DFT results

We ran r2SCAN meta-GGA on Sr2Ag4InSn3 (P-4m2) and found that its ⟨V_Bader⟩(Sr) is 20.9 Å^3, its ⟨V_Bader⟩(Ag) is 25.0 Å^3, its ⟨V_Bader⟩(In) is 25.6 Å^3 and its ⟨V_Bader⟩(Sn) is 28.8 Å^3.
When MnRh5Pd2 (I4/mmm) is calculated with r2SCAN meta-GGA, the ⟨V_Bader⟩(Mn) is 9.6 Å^3, the ⟨V_Bader⟩(Rh) is 14.7 Å^3 and the ⟨V_Bader⟩(Pd) is 14.5 Å^3.